Formula  Case  Method  Remark  Result
hydrogen-terminated 4H-SiC(0001) with a single Si–H bond on every outermost Si atom  F atom (bonded to Si of the surface; one of 2 alike) of reacted ClF3 (split into ClF (with no bond to the surface) and 2 × F (on Si)), θ = 1.02 nm⁻²  HSE06 ΔSCF on r²SCAN+rVV10 geometries  not checked against measurements; other products may be lower  F 1s chemical shift referenced to gas-phase ClF3, mean of 3 F bonded to Cl -2.42 eV
HfO2(001) (monoclinic, clean surface)  F atom (bonded to B) of intact adsorbed BF3, θ = 0.95 nm⁻²  r²SCAN ΔSCF on r²SCAN+rVV10 geometries  not checked against measurements; the surface is metastable, as it has a lower form; partly dissociated, with a bond stretched by over 18%; at best metastable, as a reacted form is lower; a bond of the surface opens  chemical shift ΔEb of the fluorine 1s binding energy relative to fluorine bonded to boron in BF3 vapour -2.76 eV; initial-state contribution to the F 1s core-level shift relative to F bonded to B in gas-phase BF3 -1.26 eV; F 1s core-level shift minus its initial-state part, relative to F bonded to B in gas-phase BF3 -1.50 eV
ZrO2(-111) (monoclinic, clean surface)  F atom (in F3S; bonded to S, and to Zr of the surface; F-S 1.86 Å, F-surface Zr 2.29 Å) of reacted SF4 (split into F3S (on O and Zr) and F (on Zr)), θ = 0.75 nm⁻²  HSE06 ΔSCF on r²SCAN+rVV10 geometries  not checked against measurements; other products may be lower  F 1s chemical shift referenced to gas-phase SF4, mean of 4 F bonded to S -3.48 eV
bare a-Al2O3  F atom (bonded to W; one of 4 alike) of intact adsorbed WF6, θ = 0.90 nm⁻²  HSE06 ΔSCF on r²SCAN+rVV10 geometries  not checked against measurements; one small patch, and a learned potential made the glass; partly dissociated, with a bond stretched by over 18%; at best metastable, as a reacted form is lower; less sure, as electrons probably drifted into a level that the hole pulls down  chemical shift ΔEb of the fluorine 1s binding energy relative to fluorine bonded to tungsten in WF6 vapour -1.68 eV
adsorbate-free Ir(111)  F atom (in F5W; bonded to W; F-W 1.83 Å; one of 2 alike) of the adsorbed product of the step WF6 → WF5* + F*, θ = 0.98 nm⁻²  PBEsol ΔSCF on r²SCAN+rVV10 geometries  not checked against measurements; the product may have lower forms  F 1s binding energy shift relative to F bonded to W in gas-phase WF6 (work function of the adsorbate-free surface added) -3.22 eV
clean (100)-oriented TiN surface  F atom (bonded to C, and to Ti of the surface) of intact adsorbed CF3, θ = 0.86 nm⁻²  PBEsol ΔSCF on r²SCAN+rVV10 geometries  not checked against measurements  F 1s binding energy shift relative to F bonded to H in gas-phase HF (work function of the adsorbate-free surface added) -5.17 eV
α-quartz GeO2  F substitutional on O adjacent to a F substitutional on O, charge 0, atom: F with 1 Ge at 1.77 Å, part of the defect  HSE06 ΔSCF on r²SCAN geometries  such values missed their lab check, which had only other elements  F 1s XPS chemical shift vs. F on the O site (q = +1) -2.16 eV